* Cr2S2ClI [Pmm2]: vdW-DF-C09 (remark: doubtful: the gap is so narrow that the bands may be crossed or inverted) calculated bandgap 0.13 eV
* WCo3CuAl3 intermetallic [P4mm]: GGA-PBEsol N(E) within ~0.2 eV of EF 0.898 states/eV per atom, spin polarization around the Fermi energy -39.98 %, highest spin moment of any atom 1.657 μ_B
* sodium silver gold telluride Na2AgAuTe2 [Pmmn]: HSE03 calculated bandgap 0.31 eV
* C2H8FNOGe [P-1], at 4.5 GPa: r²SCAN+rVV10 calculated bandgap 4.79 eV
* mercury oxide HgO [P3221], +2% uniaxial strain along [11-20]: r²SCAN+D3(BJ) (remark: doubtful: two programs disagree under rev-vdW-DF2) CBM effective mass 2.15 m0
* AlB4NP4 [R3m], at 10 GPa: HISS calculated bandgap 0.00 eV
* copper telluride Cu2Te [Cmcm]: DFT-LDA N(E) within ~0.2 eV of EF 0.423 states/eV per atom
* Ru2Ir9Co intermetallic [P4/mmm], -1.2% biaxial strain in the (001) plane: r²SCAN N(E) within ~0.4 eV of EF 0.868 states/eV per atom, spin polarization around the Fermi energy -4.62 %